Calculated properties

formula, space group, system, theory, remark, result
(CO2)2(SO3), #4, (010) surface plane, r2SCAN+rVV10, -, E_surf 0.14 J/m²
CdZnP4, #76, -, r2SCAN+rVV10, -, ΔH_f -0.23 eV atom⁻¹
Hg3Al6Ge2SiAs12, I222, -, r2SCAN+rVV10, -, hydrogenic donor ionization energy E_D 6.3 meV; effective donor Bohr radius a_D 80.7 Å; ε_static (point-charge screening) 14.1
Al15V3W22O96, #1, -, r2SCAN, -, ΔH_f -2.57 eV atom⁻¹
Sc4N3H3, #164, -, r2SCAN, -, mean atomic volume 10.4 Å³/atom
NbGa2, #62, interstitial O, r2SCAN, in a cell of 24 atoms, E_bind (single O interstitial) 1.19 eV; change in cell volume induced by one extra oxygen atom 10.3 Å3
Zn35SnTe36, P3m1, (10-10) surface, r2SCAN+rVV10, -, E_surf 0.33 J/m²
(105) Y2NiSb2 surface, #122, nonmagnetic calculation, r2SCAN+rVV10, -, E_surf 1.31 J/m²